Calculations on trigonal ordered AlTe₀.₂₅Se₀.₅S₀.₂₅ (#156) with PBE+D3 yield a formation energy of -0.69 eV per atom.
With LAK, we obtain for ZrHf3O8 (Immm) an electron effective mass of 0.90 electron masses.